First-principles data

Ti3RuIr2 (P4/mmm) by r2SCAN → wavelength of the reflectance dip 670 nm, reflectance at the dip 50 %
GeRa2 (Pnma) by r2SCAN → wavelength of the reflectance dip 400 nm, reflectance at the dip 47 %
AlGe2LaPt (I4mm) by r2SCAN → wavelength of the reflectance dip 460 nm, reflectance at the dip 49 %
Ni2HfGa (P63/mmc) by r2SCAN → wavelength of the reflectance dip 580 nm, reflectance at the dip 38 %
AlB2-type B2Lu by r2SCAN → wavelength of the reflectance dip 440 nm, reflectance at the dip 30 %
Cu3GeS2Se2 (Fmm2) by r2SCAN → wavelength of the reflectance dip 480 nm, reflectance at the dip 20 %
Ba2Ga3Si (P-6m2) by r2SCAN → wavelength of the reflectance dip 650 nm, reflectance at the dip 33 %
IrSr2Zn2 (C2/m) by r2SCAN → wavelength of the reflectance dip 700 nm, reflectance at the dip 48 %
Ga4IrPd3 (R3) by r2SCAN → wavelength of the reflectance dip 600 nm, reflectance at the dip 46 %
NNi2Ti6 (C2/m) by r2SCAN → wavelength of the reflectance dip 450 nm, reflectance at the dip 46 %
Ni2P2SrY (P-3m1) by r2SCAN → wavelength of the reflectance dip 410 nm, reflectance at the dip 24 %
Ce4Rh12Si (Im-3m) by r2SCAN → wavelength of the reflectance dip 650 nm, reflectance at the dip 48 %
SmZn12 (I4/mmm) by r2SCAN → wavelength of the reflectance dip 660 nm, reflectance at the dip 59 %
Al3GaNiY (Cmcm) by r2SCAN → wavelength of the reflectance dip 600 nm, reflectance at the dip 55 %
EuPb (P4/mmm) by r2SCAN → wavelength of the reflectance dip 410 nm, reflectance at the dip 45 %
Ge3La6S2Se (C2/m) by r²SCAN+rVV10 → wavelength of the reflectance dip 530 nm, reflectance at the dip 28 %